{"compound": "TiRh2Al8", "space_group": "Immm", "system": "neutral vacant rhodium site, 33-atom simulation cell", "method": "r2SCAN meta-GGA", "density of states within about 0.4 eV of the Fermi level [states/eV per atom]": 0.332}
{"compound": "Ta2Ti6Si5Ge3", "space_group": "Pm", "system": "molybdenum on the tantalum site (next to 3 Ge, 5 Si, 2 Ta and 2 Ti), 1/4 substitution", "method": "r2SCAN meta-GGA", "density of states within about 0.4 eV of the Fermi level [states/eV per atom]": 0.551}
{"compound": "PtNi3Ge2", "space_group": "P4mm", "method": "MS-PBEl", "density of states within about 0.4 eV of the Fermi level [states/eV per atom]": 0.285}
{"compound": "ordered Hf0.375Zr0.625N", "space_group": "R-3m", "method": "r2SCAN meta-GGA", "density of states within about 0.4 eV of the Fermi level [states/eV per atom]": 0.299}
{"compound": "TiPt4Se10", "space_group": "P-3m1", "system": "neutral Pt interstitial, 45-atom cell", "method": "r2SCAN meta-GGA", "density of states within about 0.4 eV of the Fermi level [states/eV per atom]": 0.217}
{"compound": "PtNi5GeSi5", "space_group": "Pm", "method": "r2SCAN meta-GGA", "density of states within about 0.4 eV of the Fermi level [states/eV per atom]": 0.265}
{"compound": "VMn2Zn", "space_group": "P4/mmm", "system": "neutral zinc antisite on the vanadium site, 32-atom simulation cell", "method": "DFT (PBEsol)", "remark": "doubtful", "density of states within about 0.4 eV of the Fermi level [states/eV per atom]": 0.582, "spin polarisation near the Fermi level [%]": -38.49, "net spin moment of the cell [μB]": 25.14, "largest spin moment on one atom [μB]": 2.064}
{"compound": "TaMnGe", "space_group": "P-62m", "system": "tungsten on the tantalum site, 1/9 substitution", "method": "HSE03", "density of states within about 0.4 eV of the Fermi level [states/eV per atom]": 0.414, "spin polarisation near the Fermi level [%]": 27.15, "net spin moment of the cell [μB]": 29.12, "largest spin moment on one atom [μB]": 3.599}